Computed values

r2SCAN+rVV10 run on HNCO adsorbed on bare Cu(111), coverage 1.14 per nm², intact finished: deformation energy of the surface = 0.12 eV, adsorbate strain energy (distortion/interaction analysis) = 3.12 eV, interaction term of the adsorption energy, with adsorbate and surface in their deformed geometries = -3.69 eV, dispersion component of the adsorption energy from the nonlocal correlation functional = -0.25 eV, ΔZPVE upon adsorption = 0.04 eV, highest-frequency harmonic mode of the adsorbate = 3370 cm^-1
transition-state theory on rev-vdW-DF2//r2SCAN+rVV10 run on W(110) (clean surface), reaction HfCl4 → HfCl3* + Cl* at a full inhibitor layer of benzaldehyde (bound by benzaldehyde → C7H5O* + ½ H2; 2.0 per nm²), less one molecule per cell,, 1.48 nm² supercell, gas pressure 10 Pa (remark: not checked against measurements; the product can fall back, so it assumes a further step that takes 1 s; with estimated vibrations) finished: base-10 logarithm of the per-site net rate in s⁻¹ at 150 °C, assuming no competing reactions = 0.2, base-10 logarithm of the per-site net rate in s⁻¹ at 250 °C, assuming no competing reactions = 0.3, base-10 logarithm of the per-site net rate in s⁻¹ at 350 °C, assuming no competing reactions = 0.3
DFT-PBEsol run on PtSi in Pnma, orthorhombic, antisite mixing between the sublattices, degree of long-range order η = 0.90, 1 for perfect order, 0 for a random alloy (remark: the perfect host distorts too) finished: closest Pt···Pt contact = 2.62 Å, minimum interatomic distance r_min for Pt-Si pairs = 2.30 Å, closest Si···Si contact = 2.29 Å
PBEsol + Landauer transport run on the asymmetric 44.4° grain boundary (1 -11 5)/(-1 -1 1) (Σ21) in fcc Ir (remark: the same calculation in r2SCAN missed its lab check) finished: RA = 0.612 fΩ m², electron reflection coefficient R (mean), (1 -11 5) side incidence = 56.7 %, electron reflection coefficient R (mean), (-1 -1 1) side incidence = 53.1 %, ballistic Landauer conductance per unit area = 0.8961 ×10¹⁵ S/m²
HSE06 on r2SCAN+rVV10 geometries run on zinc blende ZnO with Cd on 16.7% of the cation sites, stress-free, one quasi-random Zn40Cd8O48 cell (remark: not checked against measurements) finished: E − E_wz = 23.1 meV per formula unit
B2GP-PLYP-D3(BJ)//ωB97X-D3(BJ) run on electron-impact ion-pair formation from gas-phase TaFCl2 giving TaCl2⁺ and F⁻ (remark: not checked against measurements; a ground state's spin is unsure) finished: E_th (thermochemical, 0 K) = 10.78 eV
r2SCAN+rVV10 run on polar o-HfO2 with 6.25% of the cations replaced by Er and 1.56% of the O sites left vacant as compensation, (111)-oriented film, ε = +2% (biaxial), one Hf30Er2O63 special quasirandom structure, monodomain, x1 along the long cell axis, x3 along P referenced to fluorite (remark: not checked against measurements) finished: 33 component of the piezoelectric stress tensor e = -1.35 C/m2, 31 component of the piezoelectric stress tensor e = -2.31 C/m2, 32 component of the piezoelectric stress tensor e = -1.67 C/m2, 15 component of the piezoelectric stress tensor e = -0.36 C/m2, 24 component of the piezoelectric stress tensor e = 0.62 C/m2
harmonic transition-state theory on optB88-vdW//rev-vdW-DF2 run on dissociation of adsorbed CH3CH(CH2)CH3 into adsorbed CH3CH(CH)CH3 and H on the Al/Ni-terminated NiAl(110) surface (remark: the same calculation in rev-vdW-DF2 missed its lab check on barriers) finished: log10 of the rate constant of the forward reaction in s⁻¹ at 200 °C = 5.2, log10 of the rate constant of the forward reaction in s⁻¹ at 300 °C = 6.6, log10 of the rate constant of the forward reaction in s⁻¹ at 400 °C = 7.5, log10 k_b (s⁻¹ per site, unit coverages) at 300 °C = 9.0
rev-vdW-DF2 run on amorphous SiO2 with a surface OH density of 4.1 nm⁻², band of the symmetric N-C stretch of CH3 bonded to N (mixed with the rock of CH3 bonded to N; one mode per cell) at the reacting site after the step O-H* + SiMe3(NMe2) → O-SiMe2(NMe2)* + CH4, cell covering 1.5 square nanometres (remark: one small patch, and a learned potential made the glass; the product may have lower forms) finished: d_avg of the bonds involved in the stretching mode = 1.479 Å
HSE06-D3(BJ)//r2SCAN+rVV10 run on clean Si(001)-2x1, one subsurface Ge just under the site, reaction BH3(g) → BH2* + H* (dissociative adsorption) at the two atoms of one dimer (bare Si and bare Si), cell cross-section 2.36 nm² parallel to the surface (remark: r2SCAN+rVV10 missed its lab check on barriers) finished: E_a from the adsorbed state = 0.07 eV, ΔE‡ measured from the infinitely separated reactants = -2.07 eV, E_a,rev = 0.02 eV
r2SCAN + transition-state theory run on H_i in a-In-Ga-Zn-O (In:Ga:Zn = 1:2:1), simulation cell of 171 atoms, sample ID 5 (remark: a learned potential made the glass; not checked against measurements) finished: proton/deuteron diffusivity ratio (100 °C) = 2.6, proton/deuteron diffusivity ratio (200 °C) = 2.2, proton/deuteron diffusivity ratio (300 °C) = 2.0, proton/deuteron diffusivity ratio (400 °C) = 1.8
r2SCAN-D4//ωB97X-D3(BJ) run on gaseous TiF4(NHMe2), name: (dimethylamine)tetrafluorotitanium (remark: not checked against measurements) finished: first vertical ionization energy = 10.61 eV, ionization energy (adiabatic, cation in loosely held pieces) = 8.57 eV, vertical EA = 0.29 eV, adiabatic electron affinity = 0.61 eV, vertical detachment energy of the anion = 1.32 eV
r2SCAN+rVV10 run on unsupported 6-cation-layer HfO2 (100) slab cleaved from the antipolar Pbca phase, orientation given for a 10.0 × 5.2 × 5.0 Å bulk cell, top and bottom each with 2 × (O exchanged for 2 F) per 26 Å² (remark: not checked against measurements; the k-mesh can miss a band edge) finished: ionisation energy (mean of both faces) = 7.58 eV, electron affinity averaged over both surfaces = 2.95 eV, calculated band-gap energy (counting any surface states) = 4.63 eV
PBEsol on HSE06 geometries run on wurtzite ZnO in P6_3mc, hexagonal, nitrogen-on-oxygen substitution (N_O), charge +2, spin 1/2, about Cs symmetry, nucleus: Zn with 2 O at 1.91 Å, 1 N at 1.93 Å and 2 Zn at 2.75 Å, 1.93 Å from the atom with the most spin (remark: this charge is never the stable one) finished: ⁶⁷Zn quadrupolar coupling constant C_Q = 45.8 MHz, site spin magnetisation (Voronoi-cell integration) = 0.008 electrons
r2SCAN+rVV10 run on HCl-treated Al2O3(0001) (alpha phase, bare before treatment, 5.1 molecules adsorbed per nm²), simulation cell with a 1.37 nm² cross-section parallel to the surface (remark: from a provisional projection) finished: mean H-O ICOHP for added H bonded to 1 O = -9.14 eV, ICOBI_avg (H–O) for added H with 1 H–O bonds = 0.76
DFT-r2SCAN run on Mg2Ir5GaB2 in P4/mbm, tetragonal, crystal structure from r2SCAN finished: average Fermi velocity = 7.29 ×10⁵ m/s
ωB97X-D3(BJ) run on transition state of the gas-phase protolysis Mo(CH2CHCH2)Cp(CO)2 + HI → MoCpI(CO)2 + CH3CHCH2, on the S = 0 spin surface finished: bond-breaking Mo···C distance = 2.17 Å, MBO of the breaking Mo–C bond = 1.82, bond-breaking H···I distance = 2.03 Å, MBO of the breaking H–I bond = 0.52, length of the developing molybdenum–iodine bond = 3.98 Å, Mo–I Mayer bond order (forming bond) = 0.11
ωB97M-V without VV10//ωB97X-D3(BJ) run on gaseous ZnCl(NMe2), name: chloro(dimethylamido)zinc (remark: not checked against measurements) finished: mean static electronic polarizability ⟨α⟩ = 11.0 Å^3
RPBE//rev-vdW-DF2 run on Al(CH3)3F* fragmentation step giving Al(CH3)2F* + CH3* on an Ru(0001) slab (remark: a bond is so stretched that an adsorbate may be little more than its pieces; a pose with a barely broken bond is lower; a reactant or product has no intact minimum) finished: E_a from the adsorbed reactant = 0.04 eV
rev-vdW-DF2//r2SCAN+rVV10 run on clean Si(001)-(2×1) apart from the reaction site, reaction AsH2* → AsH* + H* (decomposition of an adsorbed fragment; the group's H moves to a surface Si atom that is bonded to its site, and its As atom bonds to a surface Si atom that is bonded to its site) at neighbouring atoms of two dimers in one row (Si-AsH2 and Si-H), cell cross-section 2.36 nm² parallel to the surface (remark: r2SCAN+rVV10 missed its lab check on barriers; a state with two lone dangling bonds may have a lower, spin-polarized form; the reference surface isn't in its lowest form) finished: ΔE‡ = 0.24 eV, E_a,rev = 0.61 eV
ωB97M-V/SMD//B3LYP-D4 run on the fifth transition state in the aqueous cleavage of the Si-O bond of SiF3-OSiH3 (a cluster model of SiO2) by water (helped by F⁻), 3 further explicit waters, etchant at 1 mol/L, associative path; at this point: 3 H transfers finished: bond order (Wiberg) of the Si–O linkage to the departing fragment = 0.44, intrinsic atomic orbital partial charge on the central silicon atom = 2.01 e, IAO charge on the leaving O = -0.91 e
rev-vdW-DF2 run on 4-layer stack of H-MoTe2 in AbA BcB CaC AbA stacking, registry given bottom first, anions in caps (remark: not checked against measurements) finished: interlayer distance between the facing atomic planes of layers 1 and 2 from the bottom = 3.440 Å, interlayer distance between the facing atomic planes of layers 2 and 3 from the bottom = 3.441 Å, interlayer distance between the facing atomic planes of layers 3 and 4 from the bottom = 3.440 Å
PBE0-D3(BJ)/SMD//B3LYP-D4 run on aqueous cleavage of the Ge-F bond of [GeF5-F]²⁻ by OH⁻, extra explicit H2O: 3, etchant: 1 mol/L, mechanism: dissociative (remark: this method missed its lab check; continuum solvation is poor at so high a charge; rough, as its top isn't a saddle) finished: Δ‡G at 25 °C (greatest increase from the reactants or any preceding local minimum) = 137.7 kJ/mol, log10(k_Eyring/s⁻¹) per bond at 25 °C with 1 mol/L etchant = -11.3
ωB97X-D3(BJ) run on gas-phase ligand exchange Rh(acac)3 + BH3 → RhH(acac)2 + BH2OC(CH3)(CHC(CH3)(O)), acac: acetylacetonate finished: newly formed Rh–H bond distance in product 1 = 1.49 Å, Mayer bond order (MBO) of the newly formed Rh–H bond in the first product = 0.98, Hirshfeld charge of Rh in the first product = 0.45 e, distance between the newly bonded B and O atoms in the second product = 1.53 Å, Mayer's bond order for the new boron-oxygen bond in the second-listed product = 1.58, partial atomic charge of boron in the second product (Hirshfeld method) = 0.06 e
r2SCAN+rVV10 run on Sb at the Ge site of monolayer GeS in its puckered, phosphorene-type phase (free-standing) (remark: a lower bound, as the guest's own compounds aren't counted; not checked against measurements) finished: defect formation energy in the neutral charge state, Ge-rich limit, elemental solid Sb reference = 1.10 eV, defect formation energy in the neutral charge state, S-rich limit, elemental solid Sb reference = 0.78 eV
DFT-r2SCAN run on wurtzite GaN in P63mc, F on N's site, in its lowest form at each charge (remark: not checked against measurements) finished: minimum principal component of the elastic dipole tensor for q = 0 (positive = expansive) = -1.3 eV, median of the three elastic dipole tensor eigenvalues for the defect with charge 0 (positive when the crystal tends to expand) = 9.1 eV, largest eigenvalue of the defect force-dipole tensor at charge 0 (positive when the defect expands the lattice) = 12.9 eV
r2SCAN+rVV10 on rescaled rev-vdW-DF2 geometries run on Cl in place of one Si atom 4.4 Å below the Si-terminated tetragonal MoSi2(112) surface (remark: the same calculation in rev-vdW-DF2 missed its lab check on pure metals) finished: ΔE for host + HCl(g) → host with Cl replacing one Si + ½ H2(g) + Si(s) = 4.04 eV
transition-state theory on optB88-vdW//r2SCAN+rVV10 run on amorphous Si3N4 film surface with NH2 and NH site densities of 4.3 and 4.3 nm⁻², respectively, reaction N-H* + Ru(EtCp)(dmpd) → N-Ru(EtCp)* + Hdmpd (Ru(EtCp)(dmpd) = (2,4-dimethylpentadienyl)(ethylcyclopentadienyl)ruthenium) at a full inhibitor layer of butanal (bound by butanal → C4H8O*; 0.9 per nm²), 1.16 nm² supercell, gas pressure 10 Pa (remark: not checked against measurements; its edge-sharing tetrahedra may be unusually reactive; one patch of a glass that a learned potential made; the slab has a lower form; with estimated vibrations) finished: activation energy from the local Arrhenius slope for gaseous product desorption at 250 °C = 1.00 eV, base-10 logarithm of the product desorption rate constant in s⁻¹ at 250 °C = 10.4
DFT-HSE06 run on H interstitial near the amorphous HfO2/amorphous In3GaZn2O8 interface, 3.0 Å deep in the amorphous In3GaZn2O8 measured from interface #1, number of bonds: 1 to O for charge +1 e, 1 to Ga and 1 to In for charge -1 e (remark: one site in one model) finished: net spin polarization N↑ − N↓ in charge state +1 = 0.00 μB, d_min of the H atom (bond to O, q = +1) = 1.016 Å, IAO charge of the H atom, charge state +1 = 0.36 e
scalar-relativistic r2SCAN run on isolated neutral P–Kr atom pair, lowest-energy state found, separate α and β spatial orbitals finished: spin-squared expectation value ⟨S²⟩ at 1.8 Å = 0.76, spin-squared expectation value ⟨S²⟩ at 2 Å = 0.76, spin-squared expectation value ⟨S²⟩ at 2.2 Å = 0.76, spin-squared expectation value ⟨S²⟩ at 2.4 Å = 3.75, spin-squared expectation value ⟨S²⟩ at 2.6 Å = 3.75, spin-squared expectation value ⟨S²⟩ at 2.8 Å = 3.75
rev-vdW-DF2//r2SCAN+rVV10 run on bare Pt(111) following bromine adsorption, 5.0 × 10¹⁴ cm⁻² Br added, reaction Br(g) → Br(surface), simulation cell with a 0.80 nm² cross-section parallel to the surface (remark: r2SCAN+rVV10 missed its lab check; r2SCAN+rVV10's magnetism here may be an artefact) finished: ΔE_r averaged over coverage from 0 to this value = -2.65 eV
PBEsol ΔSCF on r2SCAN+rVV10 geometries run on bare Pnma-NiSi(010) (shortest cell edge along b), Si atom (in SiH3; bonded to 3 H, and to 2 Ni and Si of the surface) of reacted SiH4 (split into SiH3 (on Ni and Si) and H (on Si)), θ = 0.89 nm⁻² (remark: its lab check passed, but had no case like this; the thin slab distorts; the surface is metastable, as it has a lower form; other products may be lower) finished: E_B(Si 2p3/2) (E_F = 0, calibrated to one experimental line) = 100.18 eV, ΔE_B(Si 2p3/2) relative to the substrate line = 0.41 eV